{"compound": "N2H4 on Cl-precovered Rh(211) (5.6 Cl/nm²)", "system": "1.07 nm² surface supercell", "method": "rev-vdW-DF2", "nearest surface Rh distance from adsorbate N [Å]": 2.13, "longest nitrogen-hydrogen bond length in the adsorbate [Å]": 1.04, "N–N bond length in the adsorbate [Å]": 1.47}